First-principles data

NiSn, (11-20) film, about 14 Å thick, with Ge for the outermost Sn by r2SCAN → density of states within about 0.2 eV of the Fermi level 0.551 states/eV per atom
Ca3Mg2In2, (001) film, about 10 Å thick (on the ordered crystal's own axes), with Li for the outermost Ca by r2SCAN → density of states within about 0.2 eV of the Fermi level 0.598 states/eV per atom
(010) Cu2NiTi surface (space group #11), thickness t = 7.5 Å by MS0 → density of states within about 0.2 eV of the Fermi level 0.664 states/eV per atom
AgBi2CuIn2 (space group #22) by r²SCAN+SOC → density of states within about 0.2 eV of the Fermi level 0.407 states/eV per atom
(100) AlLa2Ru2 surface (space group #71), thickness t = 8.0 Å by HSE06 → density of states within about 0.2 eV of the Fermi level 0.409 states/eV per atom
(11-20) BaNi3 surface (space group #166), thickness t = 10.2 Å by LDA → density of states within about 0.2 eV of the Fermi level 1.397 states/eV per atom
(100) Al2Nb3 surface (space group #127), thickness t = 13.9 Å by HSE06 → density of states within about 0.2 eV of the Fermi level 0.491 states/eV per atom
(11-20) PdRh2Ru surface (space group #166), thickness t = 6.7 Å by r2SCAN (remark: doubtful) → density of states within about 0.2 eV of the Fermi level 1.404 states/eV per atom
WB2 (tungsten diboride) (space group #166) by HSE06 → density of states within about 0.2 eV of the Fermi level 0.100 states/eV per atom
(10-10) Al3CoNi2Zr3 surface (space group #189), thickness t = 11.7 Å by r2SCAN → density of states within about 0.2 eV of the Fermi level 0.727 states/eV per atom
(010) Ir5Ta surface (space group #65), thickness t = 11.6 Å by vdW-DF2 → density of states within about 0.2 eV of the Fermi level 1.038 states/eV per atom
HfSe3Te3Zr2 (space group #8) by LDA → density of states within about 0.2 eV of the Fermi level 0.205 states/eV per atom
Au2InSn, (11-20)-oriented slab, around 8 Å in thickness, indices relative to the ordered structure's axes, outermost In exchanged for Bi by PBEsol → density of states within about 0.2 eV of the Fermi level 0.432 states/eV per atom
CoTeBr (space group Pmmn), sheet, 2 layers by r²SCAN+rVV10 → density of states within about 0.2 eV of the Fermi level 0.288 states/eV per atom, spin polarisation near the Fermi level 11.82 %, largest spin moment on one atom 0.341 μB
BaIn6Ir4, (001)-oriented slab, around 10 Å in thickness, indices relative to the ordered structure's axes, outermost In exchanged for Al by optB88-vdW → density of states within about 0.2 eV of the Fermi level 0.675 states/eV per atom
Au4CrPd4 (space group #139) by BEEF-vdW (remark: not the ground state) → density of states within about 0.2 eV of the Fermi level 0.636 states/eV per atom, spin polarisation near the Fermi level 44.34 %, largest spin moment on one atom 3.423 μB